DFT results

bare α-quartz SiO<sub>2</sub>(0001) surface, its dangling bonds closed by Si–O–Si bridges, with HCl added (7.0 per nm²), recoil ejection of H from the surface, kick along the outward normal to the H atom and not to its ligands, which has 1 H-Cl bond to the surface or its ligands and lies 0.05 Å below the highest atom, 1.44 nm² cell at 0 K | r²SCAN (remark: not checked against measurements) | unrelaxed removal energy of neutral H (all atoms fixed) 4.56 eV
surface reaction SiC(CH<sub>3</sub>)(NCH<sub>3</sub>)<sub>2</sub>(ads) → Me-amd(ads) + Si(ads) on Co(0001), Me-amd: N,N'-dimethylacetamidinate | optB88-vdW//rev-vdW-DF2 (remark: not checked against measurements) | ΔE<sub>r</sub> (each adsorbed species calculated separately) -0.99 eV
solid Hf(iPr-amd)2Cl2, molecular crystal, space group P21/c, Z = 8 in the primitive cell, hypothetical structure based on the Zr analogue | rev-vdW-DF2 | mean Hf-Cl bond length 2.427 angstrom | mean Hf-N bond length 2.195 angstrom | shortest intermolecular Cl···H distance 2.58 angstrom | shortest intermolecular hydrogen–hydrogen contact distance 1.96 angstrom | shortest intermolecular C···H distance 2.62 angstrom
perovskite SrZrO<sub>3</sub> with 2 K for Sr and 1 O vacancy per 8 formula units, lowest in energy of the configurations tested, no applied stress, space group Pm, referred to pseudocubic axes a ≤ b ≤ c | r2SCAN+rVV10 (remark: not checked against measurements) | a 4.109 angstrom | unit-cell dimension b 4.113 angstrom | c 4.114 angstrom | cell volume divided by the number of formula units 69.55 Å³ | mean metal–anion–metal bridging angle between octahedra 160.5 deg | maximum absolute deviation of the lattice angles α, β, γ from 90° 0.1 deg
the reaction HfHCpCl2* → HfHCl2* + (Cp)* on Hf/N-terminated HfN(100) | RPBE//rev-vdW-DF2 (remark: DFT didn't follow the whole path) | activation energy (E<sub>a</sub>) relative to the adsorbed reactant state 1.56 eV
surface step AlH<sub>3</sub>(N(CH<sub>3</sub>)<sub>3</sub>)* → N(CH<sub>3</sub>)<sub>3</sub>* + AlH<sub>3</sub>* on O-precovered Mo(110) (10.7 O per nm²), supercell area of 1.12 nm² | rev-vdW-DF2 (remark: this method missed its lab check on clean surfaces' barriers; the layer has a lower arrangement that the search missed; the layer rearranges into a higher form than its reference, and a lower one may exist; only an estimate, as no saddle converged; further bonds break past the saddle) | apparent activation barrier, referenced to the gas-phase reactant -1.46 eV
glassy GeO<sub>2</sub>, reaction Ge-O + CH3OH → Ge-OCH3 + H-O of one molecule with one Ge-O bond, product of attack on a representative 1.76 Å Ge–O bond, attacked Ge initially coordinated by 4 O, leaving O by 2 Ge at 126° to that bond | r2SCAN+rVV10 (remark: a learned potential made the glass; the attacked bond doesn't fully break) | Ge(attacked)–O(leaving) distance 2.06 angstrom | Ge–O distance (attacked atom to the molecule's O) 1.81 angstrom | O(molecule)–H(transferred) distance 2.36 angstrom | distance of the transferred hydrogen atom from the leaving oxygen atom 0.99 angstrom
m-zirconium dioxide, Pb<sub>Zr</sub> center, charge +1, spin 1/2, about C1 symmetry, nucleus: O with 1 Pb at 2.09 Å and 2 Zr at 2.09 to 2.14 Å, 2.73 Å from the atom with the most spin | r2SCAN on HSE06 geometries (remark: in a test radical the isotropic part was over 25% off the all-electron value) | a<sub>iso</sub>(¹⁷O) -3.81 MHz | ¹⁷O anisotropic hfi parameter (A∥ − a)/2 -4.94 MHz
polar orthorhombic (Pca21) Hf0.5Zr0.5O2 with La on 6.25% of the cation sites and Ta on 6.25% of the cation sites, (001) film at 0% biaxial strain, one quasi-random Hf14Zr14La2Ta2O64 cell, uniform polarization reversal through the tetragonal structure | r2SCAN+rVV10 | V<sub>TS</sub> per cation 34.15 Å³ | calculated band gap (at the transition state) 4.3 eV
Cl on N's site beside a vacancy of N in free-standing monolayer h-BN | dielectric-dependent range-separated hybrid r2SCAN | equilibrium charge state at midgap 0.00 e | highest stable charge state 1 e | most negative thermodynamically stable charge -1 e
protolytic elimination of HF from RuOF<sub>4</sub> + CH<sub>3</sub>OH to form RuO(CH<sub>3</sub>O)F<sub>3</sub> in the gas phase | ωB97M-V//ωB97X-D3(BJ) | κ<sub>Eckart</sub> (highest TS, 100 °C) 1 | κ<sub>Eckart</sub> (highest TS, 200 °C) 1 | κ<sub>Eckart</sub> (highest TS, 300 °C) 1 | κ<sub>Eckart</sub> (highest TS, 400 °C) 1
P21/c monoclinic phase of Hf<sub>0.25</sub>Zr<sub>0.75</sub>O<sub>2</sub> with Ca dopants at 3.12% of cation sites and charge-neutralizing O vacancies at 1.56% of sites, relaxed lattice parameters and positions (zero stress), one Zr<sub>24</sub>Hf<sub>7</sub>CaO<sub>63</sub> SQS, no configurational averaging | HSE06 on r2SCAN+rVV10 geometries (remark: not checked against measurements) | relative energy (polar Pca2_1 phase = 0) -59.3 meV per formula unit
O interstitial in amorphous Ga-Zn-O (Ga:Zn = 1:1), at a site where it rests at charge 0 as a peroxide ion, with O bonded to Zn at 1.96 Å, Zn at 2.07 Å, and O bonded to Zn at 2.03 Å, Zn at 2.16 Å, Zn at 2.19 Å, Zn at 2.42 Å, Fermi level at the conduction band minimum, against ½O2 | r²SCAN (remark: a learned potential made the glass; not checked against measurements, and a related check on crystals missed; a single hole may be bound too weakly; one site in one model; may include the glass's own relaxation; a lower form of another sort isn't counted) | ΔE<sub>f</sub> (charge -1) -0.60 eV
fluorinated w-ZnO(10-10) (11.9 F/nm²), ligand transfer F* + GeCl4 → Cl* + GeFCl3, which hands Cl to a top Zn atom (originally bonded to 4 F and 1 O), 1.34 nm² supercell | rev-vdW-DF2//r2SCAN+rVV10 (remark: not checked against measurements; the surface is metastable, as it has a lower form) | energy of the deepest minimum found relative to the separated reactants -0.90 eV | E(separated products) − E(most strongly bound state found) 0.50 eV
a-In–Ga–Zn–O with cation ratio In:Ga:Zn = 2:1:2, Zn atom (neighbours O at 1.92, 1.96, 1.98 and 2.04 Å; nearest metal Ga at 3.25 Å; 3.1 Å from the defect) at interstitial H (charge +1; as a hydroxyl; nearest metals Zn at 2.4 Å, In at 2.7 Å, In at 2.7 Å, In at 2.8 Å and Zn at 2.9 Å) | HSE06 ΔSCF on r2SCAN geometries (remark: not checked against measurements; a learned potential made the glass; without the cell's charged background, about 0.2 eV higher per unit of positive charge) | Zn 2p core-level shift (CLS) from the mean Zn binding energy in the pristine film -0.72 eV
a-In–Ga–Zn–O with cation ratio In:Ga:Zn = 2:3:1, Ga atom (neighbours O at 1.81, 1.85, 1.85 and 1.94 Å; nearest metal In at 3.05 Å; 2.7 Å from the defect) at interstitial H (charge +1; as a hydroxyl; nearest metals Ga at 2.5 Å, In at 2.6 Å, Ga at 2.7 Å, In at 2.9 Å and Ga at 2.9 Å) | r²SCAN (remark: such values missed their lab check; a learned potential made the glass) | ⁷¹Ga quadrupole coupling C_Q (eQV_zz/h) 18.9 MHz | EFG asymmetry parameter η 0.49
aqueous [Zn(CH2N5)2(OH)(H2O)]⁻, distorted tetrahedral, singlet, ligand bound by 2 ring N; ligand, in any protonation state: 5-aminotetrazolate | B3LYP-D4/C-PCM with no outer waters | shortest bond length from Zn to the ligand's ring N 2.002 Å | longest bond length from Zn to the ligand's ring N 2.012 Å | Zn–O(hydroxo) bond length 1.899 angstrom | Zn–OH₂ distance 2.162 angstrom
P-4m2 Si<sub>3</sub>Ge with 7.5×10²⁰ Be atoms/cm³ occupying 2.08% of the Si positions, ordered-alloy crystal, periodically repeated neutral dopant, C2v site next to 2 Si and 2 Ge, fixed undoped r2SCAN cell, no spin–orbit coupling | HSE06 on r2SCAN geometries (remark: not checked against measurements; another form is close in energy, and other methods may prefer it) | E<sub>V</sub> − E<sub>F</sub> (undoped host with the same number of holes in jellium) 0.446 eV
aqueous cleavage of the Hf-N bond of Hf(NH2)3-NHHf(NH2)3 (a cluster model of a nitrogen-rich nitride of Hf) by F⁻, +3 explicit H₂O, c(etchant) = 1 mol/L, metal first coordinates the entering group, alternative to the most favorable path found | ωB97M-V/SMD//B3LYP-D4 (remark: this method missed its lab check; rough, as a constrained structure stands in for a saddle; the metal has fewer neighbors than in many solids, so may react far more easily than its film; the metal may hold too few waters; ωB97M-V's barriers on metals are below measured ones; forms with a further bridge, which can be much lower, were left out) | largest free energy barrier at 25 °C measured from the reactants or any preceding minimum 68.9 kJ mol⁻¹
amorphous oxide of In and Zn in the atomic ratio 5:1, O atom (bonded to 4 In; 2.80 Å from the defect) at interstitial H (charge -1; as H on metal; nearest metals In at 1.8 Å, In at 2.2 Å, In at 2.8 Å, In at 3.0 Å and In at 3.3 Å) | HSE06 on r2SCAN geometries (remark: such values missed their lab check; a learned potential made the glass; the structure isn't a minimum in HSE06; usually not the lowest form at this charge) | ¹⁷O QCC (C_Q) -2.00 MHz
amorphous In-Ga-Zn oxide (In:Ga:Zn = 1:4:1), Ga atom (bonded to 4 O; 3.13 Å from the defect) at interstitial H (charge +1; as a hydroxyl; nearest metals Ga at 2.4 Å, Ga at 2.4 Å, Ga at 2.7 Å, In at 3.1 Å and Ga at 3.1 Å) | LAK on r2SCAN geometries (remark: such values missed their lab check; a learned potential made the glass; the sign means little, as η is near 1) | ⁷¹Ga quadrupole coupling C_Q (eQV_zz/h) -12.2 MHz
amorphous In-Ga oxide (In:Ga = 2:1), O atom (neighbours Ga at 1.88 Å (which has 4 O), In at 2.22 Å (5 O), In at 2.26 Å (5 O); 3.93 Å from the defect) at an O vacancy holding one H (charge +1; as H on metal; the missing O was bonded to 4 In; nearest metals In at 2.0 Å, In at 2.3 Å, In at 2.4 Å, In at 2.5 Å and In at 3.3 Å) | HSE06 on r2SCAN geometries (remark: such values missed their lab check; a learned potential made the glass; includes a lasting rearrangement of the glass) | ¹⁷O QCC (C_Q) 5.08 MHz | EFG asymmetry parameter η 0.52
amorphous Ga-Zn oxide (Ga:Zn = 1:5), Zn atom (bonded to 4 O; 3.52 Å from the defect) at an O vacancy with one H 2.3 Å away (charge -1; as H on metal; the missing O was bonded to 2 Ga and 1 Zn; the metals nearest to the vacant site are Ga at 1.6 Å, Ga at 1.8 Å, Zn at 2.5 Å, Zn at 2.9 Å and Zn at 3.3 Å) | HSE06 on r2SCAN geometries (remark: such values missed their lab check; a learned potential made the glass; metals trap two of the electrons, and in HSE06 such forms are almost never as stable as charge +1) | ⁶⁷Zn quadrupolar coupling constant C_Q 11.7 MHz
cubic RuAl (ruthenium aluminide) in Pm-3m, no. 221, randomly distributed Ru_Al substitutional defects, 2.8 per 100 lattice sites, i.e. 6% of the Al sublattice, ferromagnetic initialization | r2SCAN on PBEsol geometries (remark: this functional tends to overestimate metals' moments) | Fermi-level DOS per atom 0.73 states/(eV atom)